Calculations on a two-dimensional crystal of PbSnO2 (P4mm, #99) (4-layer stack) with DFT-LDA (remark: doubtful) yield a WF of 5.55 eV.